Simulation summary

Compound & Space group & Case & Theory & Remark & Quadrupole coupling eQVzz/h of ¹⁷O [MHz] & Net spin on the atom (in its Voronoi cell) [electrons] \\
\hline
ordered Hf$_{0.5}$Zr$_{0.5}$O$_{2}$ & Pc & Ti replacing Hf, polar orthorhombic phase, Hf and Zr in alternate (001) planes, charge +1, spin 1/2, about C1 symmetry, nucleus: O with 2 Hf at 2.02 to 2.20 Å and 1 Zr at 2.15 Å, 5.08 Å from the atom with the most spin & r²SCAN on HSE06 geometries & a lower, rearranged state exists & 1.58 & 0.022 \\
ZnO & - & H interstitial complexed with N replacing O, charge +1, spin 1/2, about Cs symmetry, nucleus: O with 4 Zn at 1.89 to 2.00 Å, 3.21 Å from the atom with the most spin & r²SCAN on HSE06 geometries & - & -0.64 & 0.048 \\